Calculated properties

LiNi2Sn (Fm-3m), (331) surface, no spin | r²SCAN | specific surface energy 1.19 J/m2